- MnCo (space group No. 164), (10-10) facet, d_slab = 10.6 Å: DFT-PBEsol (remark: doubtful) electronic DOS in a window of about ±0.2 eV centered on the Fermi energy 1.426 states/eV per atom, spin polarisation of the electronic states near the Fermi level -3.16 %, largest on-site spin moment 2.043 μB
- Li2PdSb (space group No. 216), neutral palladium-on-lithium antisite defect (next to 4 Li and 4 Pd), supercell size: 32 atoms, reference: pure elements: DFT-PBEsol ΔE_f 0.8 eV
- Ag2ZnSiO4 (space group No. 7), lead atom occupying a silicon lattice site, 1 in every 4 substituted: DD-PBE0 (remark: doubtful) computed largest spacing between adjacent energy levels near the Fermi level 1.857 eV
- MnAl2Si (space group No. 194), iron atom occupying an aluminum lattice site, 1 in every 16 substituted: MACE-MPA-0 (machine-learned potential) substitution energy E_sub 0.4 eV
- ZnSn2Bi (space group No. 160), (11-20) facet, d_slab = 8.7 Å: TASK (remark: doubtful) electronic DOS in a window of about ±0.2 eV centered on the Fermi energy 0.378 states/eV per atom
- BaPdO3 (space group No. 186), (11-20) facet, d_slab = 11.3 Å: DFT-PBEsol electron affinity 3.8 eV
- TiIrO4 (space group I41md): hybrid DFT (HSE06) cell volume per atom 10 Å³ per atom
- thortveitite-type Sc2Ge2O7, cobalt atom occupying a germanium lattice site, 1 in every 8 substituted: DFT-PBEsol substitution energy E_sub 3.8 eV
- CsKMg2Sb2 (space group No. 99): DFT-PBEsol computed band gap 1.0 eV
- AuInSb (space group No. 216), (110) facet, d_slab = 9.4 Å: DFT (LDA) computed band gap 0.0 eV
- TiSi2 (space group No. 153), calcium atom occupying a titanium lattice site, 1 in every 9 substituted: DFT (LDA) (remark: doubtful: it includes the strain energy of another functional's geometry) substitution energy E_sub 3.4 eV
- Ti2TaNbC4 (space group No. 139), neutral carbon vacancy (next to 1 Nb, 1 Ta and 4 Ti), supercell size: 32 atoms: DFT (r2SCAN) avg. 1NN radial relaxation around the defect (+ outward, − inward) 0.106 angstrom, maximum host-atom displacement Δr_max 0.122 angstrom